ZnMg15O16 (space group Im-3m, cubic)
functional: r2SCAN+rVV10
shear elastic modulus: 133 GPa
modulus of elasticity in tension: 317 GPa

In3BO6 (space group Pnma)
functional: r2SCAN meta-GGA
shear elastic modulus: 67 GPa
modulus of elasticity in tension: 177 GPa

barium metagermanate (space group P2_1/c, monoclinic)
functional: r2SCAN meta-GGA
shear elastic modulus: 25 GPa
modulus of elasticity in tension: 66 GPa

V2Y2Si3O12 (space group I4_1/acd, tetragonal)
functional: r2SCAN+U
shear elastic modulus: 85 GPa
modulus of elasticity in tension: 217 GPa

Ga4AuNa3Si8O24 (space group P2, monoclinic)
functional: r2SCAN meta-GGA
shear elastic modulus: 69 GPa
modulus of elasticity in tension: 177 GPa

ZrHf3C4 (space group R-3m, rhombohedral)
functional: r2SCAN meta-GGA
shear elastic modulus: 189 GPa
modulus of elasticity in tension: 449 GPa

Al4Li20H7F25 (space group Cm, monoclinic)
functional: r2SCAN meta-GGA
shear elastic modulus: 31 GPa
modulus of elasticity in tension: 76 GPa

Sr2Li3SbO6 (space group Fddd, orthorhombic)
functional: r2SCAN meta-GGA
shear elastic modulus: 40 GPa
modulus of elasticity in tension: 103 GPa